Computed values

DFT (r2SCAN) predicts that Sc in place of Mo at the interface of MoSi2(110) on Si(001) (1.12×10¹⁴ per cm²) (remark: another sort of site lies lower; a nearly equal site gives another shift; an idealized interface; this method failed its lab check) has an impurity segregation energy (interface minus bulk MoSi2) of -1.05 eV and an electron Schottky barrier height shift, doped minus undoped of -0.12 eV.
DFT (r2SCAN) gives N in place of C at the interface of SiO2 on 4H-SiC(0001) (0.58×10¹⁴ per cm²) (remark: a nearly equal site gives another shift; an idealized interface; this method failed its lab check) a difference in dopant formation energy, interface minus bulk 4H-SiC of -0.29 eV.